Simulation summary

Calculations on monoclinic TiBa₂O₄ (gap: own) with r2SCAN, with independent particles yield a largest principal refractive index in the long-wavelength limit of 2.00 and a single-oscillator energy E_0 of 8.4 eV.
Experiment gives AlCuO2 (delafossite, R-3m) a thermal conductivity of 3.5 W/(m K) (298 K, bulk material). With Boltzmann equation in r2SCAN, we obtain for 2H-AlCuO₂ [P6₃/mmc] (temperature: 300) an orientation-averaged phonon thermal conductivity at 300 K from r²SCAN Boltzmann transport calculations of 64.57 W/(m K), a lattice contribution to the thermal conductivity along the least conducting axis at 300 K, calculated by solving the BTE with the r²SCAN functional of 55.61 W/(m K), a max/min LTC anisotropy at 300 K (DFT-r2SCAN + BTE) of 1.48, a mean ratio of phonon line width to phonon frequency at 300 K (DFT-BTE, r2SCAN) of 1.61 % and a proportion of κ_L due to wave-like phonon tunnelling at 300 K (Boltzmann equation, r2SCAN) of 0.34 %.
With r2SCAN meta-GGA, we obtain for ZnW₃V₂Ti₂ [P4mm] a net magnetization of 0.00 μ_B/atom.
With ensemble Monte Carlo (on r2SCAN's valleys corrected by HSE06), we obtain for MgB2Se4 [I-4] (bands: hse06, direction: fastest, kelvin: 300, field: 100, length: 50) a MC-simulated electron mobility μ_n along the applied field of 78 cm²/Vs.